Nb₅Ni₄P₄ [I4/m] by r²SCAN => formation energy -0.9 eV/atom
CuSe [Cmcm], neutral Cu-site vacancy, site 4c at 0 0.08 0.25, Cu-rich by r²SCAN => formation energy 0.5 eV